Task: estimate the RPBE result for NbN (Fm-3m, No. 225) (sheared along [1-10] on the (110) plane with hydrostatic pressure held at 4 GPa, remaining stresses relaxed, stress and strain referenced to the hydrostatically compressed crystal) (remark: in r2SCAN the structure is unstable, or nearly so, even before it's strained).
Answer: true shear stress (at 1.4% shear strain) 3.69 GPa, true shear stress (at 3.5% shear strain) 8.61 GPa, true shear stress (at 7% shear strain) 15.8 GPa, true shear stress (at 10.5% shear strain) 20.9 GPa, true shear stress (at 14% shear strain) 23.4 GPa and true shear stress (at 17.5% shear strain) 24.2 GPa

Task: estimate the DFT (r2SCAN) result for the niobium interstitial (Nb_i) in Mo2C (Pbcn, No. 60) (remark: not checked against measurements; it pushes an atom of Mo off its site).
Answer: solution energy (against bulk Nb) 5.01 eV

Q: What does DFT (r2SCAN) give for Mg on Si's site next to Ti on Si's site in 4H-SiC (P63mc) (on the hexagonal site of Si and the quasi-cubic site of Si, net spin 3 μB at charge +1 and 2 μB at charge 0) (remark: the spin is unsure; the pair isn't bound at some charges; one charge would lose its carrier to a band; such energies were too low in their lab check)?
A: The vertical emission energy if radiative (electron capture at charge +1) is 2.49 eV and the vertical photoionization energy (hole release from charge +1) is 0.12 eV.

Q: What does DFT (r2SCAN) give for an O atom (bonded to 3 In and 1 Ga; to 2 In and 1 Ga without the defect; 2.65 Å from the defect) at interstitial H (charge -1; as H on metal; nearest metals In at 1.9 Å, In at 2.2 Å, Ga at 2.9 Å, Zn at 2.9 Å and In at 3.1 Å) in amorphous In-Ga-Zn oxide (In:Ga:Zn = 10:1:1) (remark: not checked against measurements; a learned potential made the glass; usually not the lowest form at this charge; without the cell's charged background, about 0.2 eV higher per unit of positive charge; with the core hole its sign may differ)?
A: The initial-state O 1s binding-energy shift (relative to its element's mean in the defect-free film) is 0.18 eV and the initial-state O 1s binding-energy shift (relative to the same atom without the defect) is 0.07 eV.